Computed values

| compound | case | method | remark | added area-specific resistance vs. the undoped boundary [fΩ m²] | resistance-area product [fΩ m²] | mean electron reflection probability [%] | Landauer–Büttiker conductance per unit area [×10¹⁵ S/m²] |
|---|---|---|---|---|---|---|---|
| substitutional P on the Ni site at the Σ5(310)[001] symmetric tilt grain boundary of CsCl-type NiAl | 1.29 solutes per nm² of boundary | LAK + Landauer transport | the same calculation in r2SCAN missed its lab check on pure metals' clean boundaries; may not be converged | 0.182 | 0.777 | 43.7 | 0.5618 |
| O at the Σ17 [001] (530) STGB in Mo (bcc) | interstitial solute, areal density 1.15 nm⁻² | PBEsol + Landauer transport | the same calculation in r2SCAN missed its lab check on pure metals' clean boundaries; may not be converged | 0.013 | 0.824 | 50.5 | 0.6123 |
| H at the fcc Cu Σ13(320)[001] STGB | interstitial solute, areal density 1.45 nm⁻² | LAK + Landauer transport | the same calculation in r2SCAN missed its lab check on pure metals' clean boundaries; may not be converged | 0.022 | 0.142 | 14.1 | 0.9978 |
| Ta substituting for Al at the Σ3 (112)[1-10] symmetric tilt grain boundary in CsCl-type RuAl | 4.59 solute atoms per nm² | r2SCAN + Landauer transport | this method missed its lab check on pure metals' clean boundaries; may not be converged | 0.245 | 0.901 | 55.2 | 0.6127 |